Simulation summary

Task: estimate the r²SCAN+U result for Li4CoCrO6 in C2.
Answer: hole mass (at 4° from a) 1.6 m_e, hole mass (along b) 3.0 m_e and hole mass (at 4° from the normal to the ab plane) 4.3 m_e

Q: What does r2SCAN meta-GGA give for La2WC3 in Cmce?
A: The hole mass (along a) is 0.45 m_e, the hole mass (along b) is 0.79 m_e and the hole mass (along c) is 0.87 m_e.